At the MS2 level, Sn₂GeTe₃ (space group P-3m1, No. 164) (-2% biaxial strain parallel to (0001)) shows a volume of 28.5 Å³/atom. At the rigid-ion Morse (force field) level, Sr2ZrTiO6 (space group P4mm) (remark: doubtful) shows a volume of 13.3 Å³/atom.